formula; system; functional; remark; shortest Zn-Zn distance within the cluster [Å]; shortest distance to a surface H atom [Å]; net Bader charge on the cluster [e]; net Hirshfeld spin moment on the cluster [μB]; adhesion energy against the free cluster frozen in this shape (positive if bound) [eV]
a 4-atom Zn cluster on θ-TaN(0001), with a full layer of NH in the places of the next N; lowest flat-lying form; DFT-PBEsol; an idealized termination; 2.60; 2.45; 0.06; 0.0; 0.61